DFT results

formula	space group	system	method	remark	result
rhombohedral Rh2S3	R-3c	evaluated at temperature T = 600 K	r2SCAN meta-GGA	-	lattice thermal conductivity 12 W/(m K); isotopically pure lattice thermal conductivity 12 W/(m K); lattice thermal conductivity in 100 nm grains 7.3 W/(m K); lattice thermal diffusivity 4.9 mm²/s; isochoric heat capacity 2.44 MJ/(m³ K); heat capacity weighted anharmonic linewidth percent of frequency 0.85
pyrite-type RuSe2	-	evaluated at temperature T = 300 K	r2SCAN meta-GGA	-	lattice thermal conductivity 22 W/(m K); isotopically pure lattice thermal conductivity 27 W/(m K); lattice thermal conductivity in 100 nm grains 14 W/(m K); lattice thermal diffusivity 10 mm²/s; isochoric heat capacity 2.15 MJ/(m³ K); heat capacity weighted anharmonic linewidth percent of frequency 0.17
monoclinic TaSbO5	C2/c	evaluated at temperature T = 300 K	r2SCAN meta-GGA	-	lattice thermal conductivity (a) 8.1 W/(m K); lattice thermal conductivity (b) 3.6 W/(m K); lattice thermal conductivity (c) 2.2 W/(m K)
Y2CuZnAs2O2	P-4m2	at 300 K	r2SCAN meta-GGA	metallic, and in good metals electrons carry most of the heat; the lattice part leaves out scattering by electrons, so may be too high	lattice thermal conductivity (a) 5.6 W/(m K); lattice thermal conductivity (b) 5.6 W/(m K); lattice thermal conductivity (c) 1.4 W/(m K)
hexagonal LaAgO2	P63/mmc	evaluated at temperature T = 600 K	r2SCAN meta-GGA	-	lattice thermal conductivity 4.7 W/(m K); isotopically pure lattice thermal conductivity 4.7 W/(m K); lattice thermal conductivity in 100 nm grains 3.3 W/(m K); lattice thermal diffusivity 2.3 mm²/s; isochoric heat capacity 2.05 MJ/(m³ K); heat capacity weighted anharmonic linewidth percent of frequency 5.8
MgMn3O7	R-3	at 300 K	r2SCAN+U	-	lattice thermal conductivity 36 W/(m K); isotopically pure lattice thermal conductivity 36 W/(m K); lattice thermal conductivity in 100 nm grains 15 W/(m K); lattice thermal diffusivity 13 mm²/s; isochoric heat capacity 2.64 MJ/(m³ K); heat capacity weighted anharmonic linewidth percent of frequency 0.61
orthorhombic AsO2	Pnma	evaluated at temperature T = 300 K	r2SCAN+rVV10	-	lattice thermal conductivity 2.6 W/(m K); isotopically pure lattice thermal conductivity 2.6 W/(m K); lattice thermal conductivity in 100 nm grains 2.2 W/(m K); lattice thermal diffusivity 1.2 mm²/s; isochoric heat capacity 2.24 MJ/(m³ K); heat capacity weighted anharmonic linewidth percent of frequency 2.5
monoclinic SiP2O7	-	evaluated at temperature T = 600 K	r2SCAN meta-GGA	-	lattice thermal conductivity 4.4 W/(m K); isotopically pure lattice thermal conductivity 4.4 W/(m K); lattice thermal conductivity in 100 nm grains 3.9 W/(m K); lattice thermal diffusivity 1.4 mm²/s; isochoric heat capacity 3.08 MJ/(m³ K); heat capacity weighted anharmonic linewidth percent of frequency 2.7